Simulation summary

free-standing Hf₀.₅Zr₀.₅O₂ slab (parent phase: monoclinic P21/c, orientation: (111), cation layers: 5), plane-by-plane Hf/Zr alternation, 1 × (3 O exchanged for 2 N) per surface, cell area 49 Å² by r²SCAN+rVV10 (remark: not checked against measurements) → in-plane surface stress τ in the direction of the 7.29 Å cell vector (positive in tension) 5.85 N/m, surface stress f_⊥ (perpendicular to the 7.29 Å cell edge, positive for tension) 1.35 N/m, magnitude of the shear component of the surface stress along the 7.29 Å axis 0.26 N/m